Crystal  Symmetry  System  Theory  Result
IrP3O9  P-6c2, #188  -  HSE06  calculated band gap 4.21 eV
Cu3ScO6  Cmmm, #65  -  r2SCAN+U+rVV10  shear modulus 79 GPa; Young's modulus 209 GPa
Zr6Nb2O17  C2, #5  -  HSE06  calculated band gap 4.46 eV
Ag2ZnBe3Al2Te8  P1, #1  -  a search for surface states (r2SCAN+rVV10)  calculated reach of empty surface states into the gap 0.13 eV; calculated reach of filled surface states into the gap 0.00 eV; calculated part of the gap that surface states fill 0.13 eV
CuReO4  P3_121, #152  -  r2SCAN  magnetic moment 0.00 μB/atom
Fe4Co  I4/mmm, #139  (105) surface  r2SCAN  work function 4.90 eV
HgZn3Ge4I16  Pm  -  HSE06  calculated band gap 2.57 eV
Co3NiAlSi3  P1, #1  -  r2SCAN  volume 10.9 Å³/atom
LaWSbO6  P2_12_12_1, #19  -  PBEsol  bulk modulus 53 GPa
AgCuO2  C2/m, #12  -  r2SCAN+U+rVV10  shear modulus 21 GPa; Young's modulus 57 GPa
Ni7PtGa16S32  Cm, #8  -  r2SCAN+rVV10  calculated band gap 0.51 eV
Mg11Ga18S36  P1, #1  -  HSE06  energy above competing phases 39 meV/atom
Li2Ca2MgSn2Te6  R-3m  -  G0W0 from r2SCAN (with r2SCAN's spin-orbit coupling added)  calculated least direct gap by G0W0 with spin-orbit coupling 1.55 eV; calculated excess of the least direct gap over the band gap by G0W0 with spin-orbit coupling 0.08 eV
ZnPd3O6  Cmmm, #65  -  r2SCAN  magnetic moment 0.00 μB/atom
Hf2GeSi  Pmma, #51  -  r2SCAN  volume 17.5 Å³/atom
ScPdSn  F-43m  neutral Sn vacancy, Sn-rich  LDA  formation energy 3.06 eV